| Compound | Symmetry | Case | Theory | Remark | Specific surface energy [J/m²] | measured |
|---|---|---|---|---|---|---|
| Ru2ZnSi | P4/mmm | (110) surface, 4.1 Å film | PBE | doubtful: it includes the strain energy of another functional's geometry | 2.0 | - |
| Co (cobalt) | Fm-3m, No. 225 | (110) surface plane, 7.5 Å film | r²SCAN+rVV10 | doubtful: it includes the strain energy of another functional's geometry | 3.1 | Co (Fm-3m): mean surface energy = 2.282 J/m² (high temperature, near melting point) |
| TiMoSi<sub>2</sub>(100) slab | Pmn2<sub>1</sub>, No. 31 | 3.9 Å film | PBE | doubtful: it includes the strain energy of another functional's geometry | 1.9 | - |
| ThBiSe(100) slab | P4/nmm, No. 129 | 10.8 Å film | PBEsol | - | 0.6 | - |
| hexagonal lutetium oxide(0001) slab | - | 17.3 Å film | WC | doubtful: it includes the strain energy of another functional's geometry | 0.9 | - |
| B33 ZrNi(110) slab | - | 9.4 Å film | MACE-MPA-0 (machine-learned potential) | - | 1.9 | - |
| InGaNAs(11-20) slab | P3m1, No. 156 | 7.6 Å film | PET-OMAD-S (machine-learned potential) | - | 0.5 | - |
| Na<sub>5</sub>Cl<sub>4</sub>Br(11-20) slab | R-3m, No. 166 | 8.0 Å film | PBEsol | - | 0.3 | - |